Compound & Symmetry & Method & Result \\
\hline
MgB$_2$Se$_4$ & I$\bar{4}$, #82 & a fit to the RPA's screening (on r2SCAN's bands) & screening parameter 1.26 Å⁻¹ \\
TlLuTe2 & R-3m & GGA-PBE & mean atomic volume 34 Å³/atom \\
Rb$_2$CoSe$_2$F & P$\bar{3}$m1, #164 & HSE & calculated energy band gap 1.7 eV \\
Gd$_3$Cu$_3$Sb$_4$ (gadolinium copper antimonide) & I$\bar{4}$3d, #220 & r2SCAN+rVV10 & density 8.72 g/cm3; ΔE vs. competing phases -12 meV/atom; cohesive energy E$_c$ 4.49 eV atom⁻¹ \\
CsCaCl3 & R-3c & DD-r2SCANH with spin-orbit coupling & calculated energy band gap 8.8 eV \\
MgZrNi$_2$Sb$_2$ (magnesium zirconium nickel antimonide) & P$\bar{4}$m2, #115 & GGA-PBE & magnetic moment 0.0 μB/atom \\
Nb$_3$Co$_3$Be$_2$P (niobium cobalt beryllium phosphide) & P$\bar{6}$, #174 & r²SCAN & magnetic moment 0.0 μB/atom \\
GdGaAl & P-6m2 & r²SCAN & mean atomic volume 22 Å³/atom \\
SrHgCl$_4$ (strontium mercury chloride) & I4$_1$/a, #88 & the RPA on the volume (on PBEsol's orbitals) & V$_0$ (RPA) 27.14 Å³/atom \\
Cs$_2$NaP$_7$ (cesium sodium phosphide) & P1, #1 & HSEsol & calculated direct band gap 2.76 eV; density 2.89 g/cm3; ΔE vs. competing phases 39 meV/atom \\
BaAuP & P63/mmc & r²SCAN & width of the central 80% of the occupied Au d states 2.49 eV \\
SrPtSi (strontium platinum silicide) & P$\bar{6}$m2, #187 & r²SCAN & formation enthalpy -1.0 eV atom⁻¹ \\
LiMnO4 & Cmcm & r²SCAN & calculated direct band gap 1.72 eV \\
V$_2$Mo$_3$Zn$_8$Al$_7$ intermetallic & I4/mmm, #139 & r²SCAN & magnetic moment 0.0 μB/atom \\
Mn2SnSeS3 & Amm2 & a study of an altermagnet's splitting in HSE06 (with r2SCAN's k-mesh correction) & average altermagnetic splitting ⟨ΔE⟩ from HSE06 0.084 eV \\
Na3Mn2AuO6 & C2/m & r2SCAN+U+rVV10 & formation enthalpy -1.6 eV atom⁻¹ \\
CsZnBrCl3 & P1 & HSE & calculated energy band gap 3.5 eV \\
LiAgGa$_2$S$_4$ (lithium silver gallium sulfide) & I$\bar{4}$, #82 & GGA-PBE & density 3.72 g/cm3; ΔE vs. competing phases -2 meV/atom; cohesive energy E$_c$ 3.48 eV atom⁻¹ \\
LaMg$_2$Zn$_4$ intermetallic & P4/nmm, #129 & r²SCAN & density 5.42 g/cm3; cohesive energy E$_c$ 2.15 eV atom⁻¹; density of states at the Fermi energy 0.386 per eV per atom \\
YZnTl intermetallic & P6$_3$mc, #186 & GGA-PBE & formation enthalpy -0.4 eV atom⁻¹ \\
sodium ferrate(V) & Pmn2$_1$, #31 & r2SCAN+U & density 3.13 g/cm3 \\
LaPt$_2$Al$_3$ intermetallic & P6/mmm, #191 & r²SCAN & density 9.09 g/cm3; ΔE vs. competing phases 76 meV/atom; cohesive energy E$_c$ 5.39 eV atom⁻¹; density of states at the Fermi energy 0.49 per eV per atom \\
NaMg$_2$CoH$_4$ (sodium magnesium cobalt hydride) & I$\bar{4}$2m, #121 & GGA-PBE & calculated energy band gap 0.6 eV \\
Li$_2$NiVO$_4$ (lithium nickel vanadium oxide) & Cm, #8 & r2SCAN linear response, Monte Carlo & T_N (linear response) 178 K \\